{"compound": "Pca2_1 ZrO₂ (111) slab in vacuum (10 cation layers)", "system": "polarized along c, with F⁻ adsorbates on the positive surface and fluorine substituted for oxygen on the negative, each at a coverage of 1 per 46 Å²", "method": "r²SCAN+rVV10", "remark": "not checked against measurements", "surface energy (mean of both faces, relative to the crystal and free HF and H2O at 0 K) [J/m²]": 1.00, "energy relative to the bulk monoclinic (P21/c) phase and free HF and H2O at 0 K [meV per cation]": 177.1, "energy of the crystal that it was cut from relative to the bulk monoclinic (P21/c) phase [meV per cation]": 34.8, "energy change from the bare film (per pair of charges put on the faces, taking up HF and giving off H2O, negative if favorable) [eV]": -4.264, "vacuum level at the polarization's positive face minus that at its negative face [eV]": 0.41, "change in ionisation energy from the bare film (from the bulk band edge, mean of both faces) [eV]": -0.14}
{"compound": "unsupported 8-cation-layer Hf₀.₅Zr₀.₅O₂ (011) slab cleaved from the monoclinic P21/c phase", "system": "alternating Hf/Zr layers, coverage of 1 H₂O per 38 Å² surface cell on each side", "method": "PBEsol on r²SCAN+rVV10 geometries", "remark": "the same calculation in r2SCAN+rVV10 missed its lab check", "surface energy (mean of both faces, relative to the crystal and free H2O at 0 K) [J/m²]": 0.67, "energy change from the bare film (per H2O taken up, negative if favorable) [eV]": -2.075}